[DFT (PBE)] α-lithium nitride, (0001) in-plane biaxial strain of +2%, no out-of-plane cell relaxation: average nearest-neighbor distance = 2.036 Å, shortest Li–X distance (X in the first shell) = 1.932 Å, largest Li–ligand distance in the first coordination shell = 2.140 Å
[DFT (PBEsol)] Ru₂NiAl₃ in Cmmm, no. 65, (001) in-plane biaxial strain of +0.75%: largest Ru–ligand distance in the first coordination shell = 3.027 Å, out-of-plane strain normal to (001) = -0.545 %